Simulation summary

r2SCAN+rVV10 predicts that BiScSe$_{3}$ (P2$_{1}$/m) has a ΔE$_{f}$ of -1.16 eV/atom.

r2SCAN gives La$_{4}$CuMn$_{3}$P$_{3}$O$_{4}$Te (P4/nmm) a modulus of elasticity in shear of 37 GPa and a Young modulus of 97 GPa.

r2SCAN gives Ca$_{8}$SnO$_{10}$ (Pmma) (NM calculation) a ΔE$_{f}$ of -3.00 eV/atom.

r2SCAN gives InTa$_{3}$N$_{6}$ (C2/m) a D$_{calc}$ of 9.37 g/cc, a formation energy with respect to competing phases of 72 meV per atom and a cohesive energy of 6.47 eV/atom.

r2SCAN+rVV10 gives ZrW$_{2}$O$_{7}$ (P2$_{1}$) a D$_{calc}$ of 8.01 g/cc, a formation energy with respect to competing phases of 48 meV per atom, a cohesive energy of 6.96 eV/atom and a D(E$_{F}$) of 0.06 per eV per atom.

r2SCAN gives CaHf$_{5}$Pd (Cmcm) a magnetization M of 0.00 Bohr magnetons per atom.

r2SCAN gives YMgScZrO$_{6}$ (R3) an atomic volume of 12.3 Å^3/atom.

r2SCAN+U gives La$_{5}$Cr$_{5}$O$_{14}$ (C2/c) a modulus of elasticity in shear of 84 GPa and a Young modulus of 216 GPa.

PBEsol+DMFT at 600 K with a fixed double counting gives Ru$_{4}$AlSi$_{3}$ (I4/mmm) a magnetic-ion contribution to the states at the poorer edge of the DMFT gap (0 if there is no gap or a wide band sets it) of 0.00 %.

r2SCAN+U predicts that Li2Mn(CO3)2(O2) (C2/c) has a magnetization M of 0.00 Bohr magnetons per atom.

r2SCAN predicts that SrIn$_{2}$GeO$_{6}$ (Fdd2) has a magnetization M of 0.00 Bohr magnetons per atom.

PBEsol predicts that the (1 0 1) surface of LaScCo$_{2}$C$_{2}$ (P-4m2) (NM calculation) has a surface formation energy of 1.67 J/m2.

G0W0 with spin-orbit coupling predicts that Ca$_{3}$LaAs$_{3}$ (R3c) has a computed E$_{gap}$ of 1.12 eV.

r2SCAN+U gives CuFeRh$_{2}$O$_{5}$ (P-6m2) a largest site-resolved magnetic moment of 3.69 μB and a min(E$_{non}$-FM) − E$_{FM}$ of -295 meV per magnetic atom.

r2SCAN+rVV10 gives Cu$_{3}$Sn$_{2}$O$_{5}$ (P1) a magnetization M of 0.00 Bohr magnetons per atom.

r2SCAN predicts that fcc metallic rhodium has a D$_{calc}$ of 12.46 g/cc, a formation energy with respect to competing phases of 0 meV per atom, a cohesive energy of 5.44 eV/atom and a D(E$_{F}$) of 1.24 per eV per atom. In experiments on it, the density is 12.41 g/cm³ (wrought metal) and the cohesive energy is 5.77 eV per atom (heat of sublimation).

spin-polarised G0W0 from HSE06 predicts that Na$_{4}$NbO$_{5}$ (P-1) (start: HSE06) has a separation between the conduction band edge and the lowest unoccupied d level in G₀W₀ starting from HSE06 of 3.50 eV.

r2SCAN+U predicts that Sr$_{4}$Co$_{3}$RuO$_{12}$ (P2/m) has a ΔE$_{f}$ of -2.01 eV/atom.

HSE06 with spin-orbit coupling predicts that Pb$_{2}$Sb$_{2}$Te$_{3}$ (R-3m) has a spin–orbit lowering of the HSE06 gap E$_{g}$ of 0.00 eV and a band gap calculated using HSE06 without spin–orbit coupling of 0.00 eV.

r2SCAN+rVV10 gives SrCaMoTe$_{4}$ (P2/m) a magnetization M of 0.00 Bohr magnetons per atom.

r2SCAN+rVV10 gives KV$_{3}$Te$_{3}$ (P-1) a largest site-resolved magnetic moment of 1.75 μB, a saturation magnetisation μ_0M_s of 0.00 T and a min(E$_{non}$-FM) − E$_{FM}$ of -194 meV per magnetic atom.

r2SCAN+rVV10 predicts that In2GeSe2 (R3m) has a ΔE$_{f}$ of -0.52 eV/atom.

r2SCAN predicts that Th$_{4}$Ir$_{7}$Cu (R-3m) has a K$_{0}$ of 203 GPa.

r2SCAN predicts that K3Ni4Ta3O17 (P3m1) has an atomic volume of 10.9 Å^3/atom.